formula; symmetry; lab value; method; remark; ΔEf [eV per atom]
Ge3TiO8; C2/m; -; LDA; doubtful: it includes the strain energy of another functional's geometry; -2.35
SrAlP; P4/nmm; -; PBEsol; -; -0.62
alpha-pentatantalum trisilicide; -; formation enthalpy = -76 kcal/mol (298 K); rev-vdW-DF2; doubtful: it includes the strain energy of another functional's geometry; -0.59
Al4P3N; P-43m; -; PBE; -; -0.67
MgCd5S6; P3m1; -; PBEsol; -; -0.76
Mo3ReS5Se3; Pm; -; r²SCAN+rVV10; doubtful: it includes the strain energy of another functional's geometry; -0.77
PbZnSSe; R3m; -; rev-vdW-DF2; -; -0.51
SnZnO2; P4/nmm; -; rev-vdW-DF2; -; -1.32
Pb3Hf2TiO9; P4/mmm; -; SevenNet-l3i5 (machine-learned potential); -; -2.45
PbGe2C3; P3m1; -; PBEsol; -; 0.86
Na3SbO3; I-43m; -; LDA; doubtful: it includes the strain energy of another functional's geometry; -1.76
HfTa2W2Cr; C2/m; -; PBEsol; -; 0.10
C3GeSi6; R3m; -; PBEsol; -; 0.29
Al2GeSiO7; Cm; -; SevenNet-l3i5 (machine-learned potential); -; -2.53
AsTe; F-43m; -; PET-OMAD-S (machine-learned potential); -; 0.55
TaVO5; Pmc21; -; PBEsol; -; -2.54
Li2VSe2; P-4m2; -; WC; doubtful: it includes the strain energy of another functional's geometry; -0.82
La2CdTe4; I-42d; -; PET-MAD-S 1.6 (machine-learned potential); -; -1.42
ordered Cd0.2Mg0.8S0.8Te0.2; R3m; -; PET-OMat-S (machine-learned potential); -; -1.16
Bi4AsO4I; C2/m; -; PBEsol; -; -0.91
LiNiGa; P-62m; -; LDA; -; -0.32
Hf2NbMo2C5; I4/mmm; -; PBE; -; -0.47
GaAlSe3; C2/m; -; PBE; -; -0.64
ordered Hf0.25Zr0.75S2; I-42m; -; PBE; -; -1.35
CaRu2SnO6; R32; -; PBEsol; doubtful: it includes the strain energy of another functional's geometry; -1.43
EuCr4Tl8; I4/mmm; -; PBE+U; -; 0.34
ordered GaTe0.5Se0.5; P-6m2; -; LDA; -; -0.39
SnHfSi2O8; Pmmm; -; r²SCAN+rVV10; doubtful: it includes the strain energy of another functional's geometry; -2.82
HfSSe; P21/m; -; PBE+D3(BJ); -; -1.52
Al3NSb2; Immm; -; LDA; doubtful: it includes the strain energy of another functional's geometry; -0.29
ordered ZnSi0.5Ge0.5As2; Pc; -; LDA; -; -0.14
chalcopyrite copper aluminum telluride; -; -; PBE; -; -0.36